Au₄GaMn in No. 65 was studied in r²SCAN, where its calculated band gap equals 0.0 eV.
Kr in No. 225 was studied in rVV10, where its shear modulus (Hill average) equals 2.80 GPa, its Young's modulus (Hill average) equals 7.18 GPa, its elastic constant C11 equals 7.61 GPa, its elastic constant C12 equals 4.55 GPa and its elastic constant C44 equals 4.18 GPa.